DFT results

Calculations on RbAgUS3 [Cmcm] with HSE06 yield a theoretical least direct gap of 2.54 eV. Calculations on AlIrNiZr [#216] with HSE06 yield a theoretical least direct gap of 1.28 eV. Calculations on TiCu₂S₃ [#9] with r²SCAN yield a theoretical least direct gap of 0.84 eV. Calculations on C₉H₆BrNO₂ [#14] with HSE06 yield a theoretical least direct gap of 3.88 eV and a theoretical band gap with spin-orbit coupling of 3.87 eV. Calculations on CrBa₂O₅ [#107] with r²SCAN yield a theoretical least direct gap of 1.45 eV. With HSE06, we obtain for Ce(IO3)3 [P21/c] a theoretical least direct gap of 3.15 eV. With HSE06, we obtain for Ba₂LiAs₂ [#12] a theoretical least direct gap of 1.21 eV and a theoretical band gap with spin-orbit coupling of 1.18 eV. With r2SCAN+rVV10, we obtain for K5CaTaP4 [Cc] a theoretical least direct gap of 1.64 eV and a theoretical band gap with spin-orbit coupling of 1.54 eV. Calculations on NaCaRhCl6 [P-31c] with r2SCAN+rVV10 yield a theoretical least direct gap of 2.15 eV. With r2SCAN+rVV10, we obtain for KAgPo [P4/nmm] a theoretical least direct gap of 0.50 eV and a theoretical band gap with spin-orbit coupling of 0.00 eV. With HSE06, we obtain for AgH₂Cl₄ [#2] a theoretical least direct gap of 1.63 eV. Calculations on MgFrP [#129] with HSE06 yield a theoretical least direct gap of 1.90 eV, a theoretical band gap with spin-orbit coupling of 1.83 eV and a theoretical least direct gap with spin-orbit coupling of 1.83 eV. With HSE06, we obtain for C16H14I2N2 [P21/c] a theoretical least direct gap of 3.95 eV, a theoretical band gap with spin-orbit coupling of 3.84 eV and a theoretical least direct gap with spin-orbit coupling of 3.84 eV. Calculations on FeSrLiF₆ [#14] with HSE06 yield a theoretical least direct gap of 5.38 eV. Calculations on lead squarate [#141] with HSE06 yield a theoretical least direct gap of 4.83 eV, a theoretical band gap with spin-orbit coupling of 4.29 eV and a theoretical least direct gap with spin-orbit coupling of 4.69 eV. With HSE06, we obtain for Mo₂YBa₃O₉ [#12] a theoretical least direct gap of 1.24 eV. With r2SCAN+rVV10, we obtain for C₁₄H₈Fe₂N₂O₈Se₂ [#4] a theoretical least direct gap of 2.01 eV. With HSE06, we obtain for promethium oxide [#164] (remark: 4f levels left out) a theoretical least direct gap of 5.79 eV. With HSE06, we obtain for Ac₂CeK₃O₆ [#12] a theoretical least direct gap of 2.57 eV. Calculations on C₆H₉N₁₅O₄ [#2] with r2SCAN+rVV10 yield a theoretical least direct gap of 1.37 eV. With HSE06, we obtain for SnSc₂Se₄ [#227] a theoretical least direct gap of 1.33 eV, a theoretical band gap with spin-orbit coupling of 1.10 eV and a theoretical least direct gap with spin-orbit coupling of 1.23 eV. With HSE06, we obtain for TiVP₂O₈ [#1] a theoretical least direct gap of 1.67 eV. With HSE06, we obtain for MgBi₂O₅ [#61] a theoretical least direct gap of 1.68 eV, a theoretical band gap with spin-orbit coupling of 1.67 eV and a theoretical least direct gap with spin-orbit coupling of 1.69 eV. Calculations on NbAg₃Te₂Se₂ [#35] with HSE06 yield a theoretical least direct gap of 2.20 eV, a theoretical band gap with spin-orbit coupling of 1.61 eV and a theoretical least direct gap with spin-orbit coupling of 2.16 eV.